## Mo6Gd3SbO24 [P1, no. 1]
r²SCANh results
band gap by r2SCANh: 3.53 eV
excess of the least direct gap over the band gap by r2SCANh: 0.03 eV

## Mo6BiGd3O24 [P1, no. 1]
r²SCANh results
band gap by r2SCANh: 4.00 eV

## SnFe3Mg4P16O48 [P-1, no. 2]
r²SCANh results
band gap by r2SCANh: 3.03 eV

## orthorhombic CuLa2O4
r²SCANh results
band gap by r2SCANh: 2.43 eV

## BiFe7(PO4)8 [P1]
r²SCANh results
band gap by r2SCANh: 3.45 eV
excess of the least direct gap over the band gap by r2SCANh: 0.02 eV

## MnF2 [Pbcn, no. 60]
r²SCANh results
band gap by r2SCANh: 4.28 eV
excess of the least direct gap over the band gap by r2SCANh: 0.16 eV
expt.: MnF2 (rutile, P42/mnm): band gap 9.0 eV